crystal	symmetry	case	theory	remark	result
InGaY2N4	#160	uniaxial [11-20] strain of +2.4%	r2SCAN+D3(BJ)	doubtful	average electronic part of the relative permittivity 6.900; n_∞ (orientational average) 2.627
Ba2ZrGeO6	Fm-3m	-	DFT-r2SCAN	-	volume 13.3 Å³ per atom